Calculated properties

orthorhombic MnY2S4 (Cmc21), neutral missing sulfur atom (VS) (site 3 of 4), calculated in a cell of 28 atoms; r2SCAN (remark: not the ground state); net spin moment of the cell 18.1 μB; largest spin moment on one atom 4.451 μB
Sc2ZrAl6 (P6/mmm), (10-10) surface, 13.3 Å film; HSE06 (remark: doubtful: it includes the strain energy of another functional's geometry); surface energy 1.31 J/m2
hexagonal Al2Pt4ScY (P-6m2); r2SCAN+rVV10; density of states within about 0.4 eV of the Fermi level 0.473 states/eV per atom
Hf2Co3Al (P63/mmc); HSE06 (remark: doubtful: it includes the strain energy of another functional's geometry); formation energy -0.13 eV/atom